DFT results

Formula	Method	Remark	ΔHr at 298 K [eV]
deposition of MoSi2(s) from MoF6(g) and 21/2 SiH2I2(g) releasing 3/2 SiF4(g), 7 SiHI3(g) and 7 H2(g)	ωB97M-V with measured sublimation enthalpies and rev-vdW-DF2's formation energy of the solid	this method missed its lab check	-10.29